1. Cr5Ge3B in No. 193: r²SCAN + spin-orbit coupling magnetocrystalline anisotropy K 0.19 MJ/m³, MAE 0.026 meV per magnetic atom, anisotropy field 0.59 T, magnetic hardness parameter √(K/(μ₀M_s²)) 0.61, theoretical maximum energy product 127 kJ/m³, spin magnetization 0.80 T